Calculated properties

r2SCAN meta-GGA run on N_O defect near the interface between amorphous Al2O3 and the amorphous InGaZn4O7 beneath it, mixed Al/Zn coordination (2 Al, 1 Zn), 0.8 Å inside a-Al2O3 from interface 1 (remark: one site in one model; one charge is only metastable; the glass itself may hold the carrier; the same calculation in HSE06 missed its lab check) finished: ε(+1/0) − E_VBM, a-InGaZn4O7 = -0.60 eV